According to HSE06, the Mg2Sc2Co (101) surface (space group I4/mmm, tetragonal) (12.3 Å thin film) has a calculated band gap of 0.00 eV.
At the r2SCAN+SOC level, Pd(Ir) (next to 12 Ir) in RuIr3 (space group P-6m2, hexagonal) (1/27 substitution) shows a substitution energy of 0.26 eV.
At the MACE-MPA-0 (machine-learned potential) level, V(Fe)× in Fe3GaGe2 (space group P6/mmm, hexagonal) (36-atom host supercell, chemical potentials taken from the elemental phases) shows a formation energy of 1.12 eV.
At the HSEsol level, Zn5Se3Te2 (space group R3m, rhombohedral) shows a calculated smallest direct gap of 1.253 eV.
According to PBEsol, SrGa6 (space group P4/mmm, tetragonal) has a lattice constant a of 4.281 Å and a lattice constant c of 7.782 Å.
At the PBEsol level, V(In)× (site 2 of 6) in In8P7As (space group Amm2, orthorhombic) (32-atom host supercell, chemical potentials taken from the elemental phases) shows a formation energy of 4.11 eV.
At the PBEsol level, a (10-10) film of RuB (about 12 Å thick, with P for the outermost B) shows a density of states within about 0.2 eV of the Fermi level of 0.377 states/eV per atom.
At the DD-r2SCANH level, Zr(Ti)× in Zr2TiS6 (space group P-3m1, trigonal) (36 atoms/cell) shows a calculated widest gap near the Fermi level of 1.151 eV and a calculated gap between filled and empty levels of 1.151 eV.